First-principles data

At the r2SCAN level, SrHfZn₄ in P6/mmm, hexagonal shows a volume of 20 Å³ per atom.
At the r2SCAN level, Ag2CrO5 in C2/c shows a volume of 14 Å³ per atom.
According to r2SCAN, CoAl₂ in P6̄2m, hexagonal has a volume of 13 Å³ per atom.
According to r²SCAN+rVV10, K2YPaSe4 in P2/m has a volume of 29 Å³ per atom.
At the r2SCAN level, Sr₂In₃Al in P3m1, trigonal shows a volume of 29 Å³ per atom.
At the r²SCAN+rVV10 level, AsSAt in P2₁/c, monoclinic shows a volume of 30 Å³ per atom.
At the r2SCAN level, Y₃IrIn₃Si₂ in P6̄2m, hexagonal shows a volume of 22 Å³ per atom.
According to r2SCAN, AgTcF₆ in R3̄, rhombohedral has a volume of 14 Å³ per atom.
According to r²SCAN+rVV10, Co2PdSe6 in C2/m has a volume of 20 Å³ per atom.
According to r²SCAN+rVV10, C11H15NO7S2V in P-1 has a volume of 10 Å³ per atom.
At the r²SCAN+rVV10 level, Ce₄SbTe₃ in I4/mmm, tetragonal shows a volume of 33 Å³ per atom.
According to r2SCAN, Sr2Ca6IrAu in Fm-3m has a volume of 38 Å³ per atom.
According to r2SCAN, Pb2Te2O7 in Cm has a volume of 17 Å³ per atom.
At the r2SCAN level, Ca₂CuGa₃Ge₄ in P4̄m2, tetragonal shows a volume of 20 Å³ per atom.
According to r²SCAN+rVV10, La₄PTeS₂ in P2/m, monoclinic has a volume of 28 Å³ per atom.
According to r2SCAN, KNa₇Pb₂O₇ in P2₁/c, monoclinic has a volume of 16 Å³ per atom.